Calculated properties

At the HSE06 on r2SCAN geometries level, an O atom (bonded to 4 Zn; 3.17 Å from the defect) at interstitial H (charge -1; as H on metal; nearest metals Zn at 1.7 Å, Zn at 1.8 Å, Zn at 2.9 Å, Zn at 3.0 Å and Ga at 3.1 Å) in amorphous Ga-Zn oxide (Ga:Zn = 1:5) (remark: such values missed their lab check; a learned potential made the glass; usually not the lowest form at this charge) shows a quadrupole coupling C_Q of ¹⁷O of 2.62 MHz.
According to DFT-r2SCAN, an O atom (bonded to 3 Ga at 1.87 to 1.93 Å) in non-crystalline Ga-Zn oxide of metal composition Ga:Zn = 5:1 (defect-free, quenched sample 3) (remark: such values missed their lab check; a learned potential made the glass) has a quadrupole coupling C_Q of ¹⁷O of 5.59 MHz and a field-gradient asymmetry η of 0.36.